Calculated properties

Task: estimate the LDA result for ordered Ba0.5Sr0.5Zr0.5Ti0.5O3 in Pmmm (remark: doubtful: the cell and its end members may not have kept one structure).
Answer: mixing energy relative to Ba2ZrTiO6 and Sr2ZrTiO6 in the P4/mmm structure 2.559 meV/atom